First-principles data

## Be2Cd2STe3 (Pmm2)
DFT (PBEsol) results
S-wave velocity of the polycrystalline material: 2.030 km/s
elastic Debye temperature θ_D: 230.4 K

## Sn2PbGe3Te6 (P1)
SevenNet-l3i5 (machine-learned potential) results
S-wave velocity of the polycrystalline material: 1.318 km/s
elastic Debye temperature θ_D: 139.9 K

## K6B2AsP3 (P1)
MACE-MPA-0 (machine-learned potential) results
S-wave velocity of the polycrystalline material: 2.095 km/s
elastic Debye temperature θ_D: 225.3 K

## SrCaHgF6 (Imm2)
DFT (PBEsol) results
S-wave velocity of the polycrystalline material: 2.223 km/s
elastic Debye temperature θ_D: 305.5 K

## ordered AlP0.6As0.4 (R3m)
DFT (PBEsol) results
S-wave velocity of the polycrystalline material: 3.834 km/s
elastic Debye temperature θ_D: 457.8 K

## SrLaNi2N2 (P-4m2)
DFT (PBEsol) results
S-wave velocity of the polycrystalline material: 2.773 km/s
elastic Debye temperature θ_D: 365.7 K

## Zr3Pd2PtZn3In3 (Imm2)
PET-OMAD-S (machine-learned potential) results
S-wave velocity of the polycrystalline material: 1.718 km/s
elastic Debye temperature θ_D: 223.0 K

## NaLi2Lu3S6 (C2/m)
PET-OMat-S (machine-learned potential) results
S-wave velocity of the polycrystalline material: 2.459 km/s
elastic Debye temperature θ_D: 297.5 K

## HfSi3C4 (Amm2)
DFT (PBEsol) results
S-wave velocity of the polycrystalline material: 4.014 km/s
elastic Debye temperature θ_D: 587.9 K

## TaNbPt2Pd8 (C2/m)
MACE-MPA-0 (machine-learned potential) results
S-wave velocity of the polycrystalline material: 2.443 km/s
elastic Debye temperature θ_D: 325.4 K

## VCrNi10 (C2/m)
PET-OMat-S (machine-learned potential) results
S-wave velocity of the polycrystalline material: 3.334 km/s
elastic Debye temperature θ_D: 498.9 K

## Ca2PdPtGa4Sn2 (Amm2)
PET-OMat-S (machine-learned potential) results
S-wave velocity of the polycrystalline material: 1.820 km/s
elastic Debye temperature θ_D: 217.4 K